DFT results

Within DFT (r2SCAN), Ca2Rh4AlSi3 in No. 115 is found to have an a of 4.113 angstrom and a lattice parameter c of 9.940 angstrom.
Within DFT (r2SCAN), the point defect Ge_Si in CeMnSi in No. 129 (1 in 8) is found to have an a of 4.161 angstrom, a lattice parameter c of 6.433 angstrom, a mean distance between the dopant and its 4 nearest neighbours of 2.442 angstrom and a change in average atomic volume of 0.488 %.
Within DFT (r2SCAN), Ga2AlP3 in Cc is found to have an a of 6.689 angstrom, a b-axis lattice constant of 11.59 angstrom and a lattice parameter c of 6.689 angstrom.
S substituting for Cl in Cs2AgAuCl2Br4 in I4/mmm (1 in 8) was studied in DFT (r2SCAN), where its a equals 7.665 angstrom, its lattice parameter c equals 11.27 angstrom, its mean separation between the doped site and its nearest neighbour (NN) equals 2.303 angstrom and its change in average atomic volume equals -0.110 %.
Within DFT-PBEsol, the point defect Rh_Nb in palmierite-type Ba3Nb2O8 in No. 166 (1 in 4) is found to have an a of 5.959 angstrom, a lattice parameter c of 21.24 angstrom, a mean distance between the dopant and its 4 nearest neighbours of 1.834 angstrom and a change in average atomic volume of -1.362 %.
Within DFT-PBEsol, the point defect S_Se (next to 1 Mn and 3 Sb) in MnSb4Se7 in No. 12 (1 in 21) (remark: not the ground state) is found to have an a of 13.15 angstrom, a b-axis lattice constant of 3.971 angstrom, a lattice parameter c of 12.04 angstrom, a mean distance between the dopant and its 4 nearest neighbours of 2.645 angstrom and a change in average atomic volume of -0.416 %.
Pb3Cd2S5 in No. 12 was studied in DFT (r2SCAN), where its a equals 7.053 angstrom, its b-axis lattice constant equals 4.072 angstrom and its lattice parameter c equals 16.84 angstrom.
Within DFT (r2SCAN), Ta2VPd9 in No. 123 (remark: not the ground state) is found to have an a of 3.935 angstrom and a lattice parameter c of 11.76 angstrom.